First-principles data

GGA-PBEsol run on cubic Ir₃Hf (111) in Pm-3m, film thickness 9.1 Å finished: work function = 4.93 eV
DFT-LDA run on monoclinic InBiSe₃ in C2/m, nanosheet, 2 monolayers finished: calculated smallest direct gap = 0.457 eV
GGA-PBEsol run on orthorhombic Al₂GaInSc₂N₆ in Amm2 (remark: doubtful: it includes the strain energy of another functional's geometry) finished: energy of mixing from ScInAlN3 and ScGaAlN3 in the I4mm structure = 13.57 meV/atom
RPBE run on trigonal ordered Hg₀.₅Cd₀.₅Se (11-20) in P3m1, film thickness 4.4 Å finished: calculated band gap = 1.78 eV
GGA-PBEsol run on orthorhombic ordered In₀.₂₅Ga₀.₇₅P₀.₅Sb₀.₅ in Fmm2 finished: highest zone-centre vibration of the computed cell = 325.1 cm⁻¹, energy of mixing from In2PSb and Ga2PSb in the P-4m2 structure = 8.49 meV/atom
SevenNet-0 (machine-learned potential) run on monoclinic TaLaO₄ (001) in P2₁/c, film thickness 3.8 Å finished: surface energy = 0.67 J/m²
GGA-PBE run on monoclinic ordered PdSi₀.₅Ge₀.₅ (001) in P2₁, film thickness 21.4 Å finished: surface energy = 0.75 J/m²
LDA (VWN) run on rhombohedral WS₂, nanosheet, 3 monolayers finished: hole mass (harmonic mean over directions) = 0.693 m_e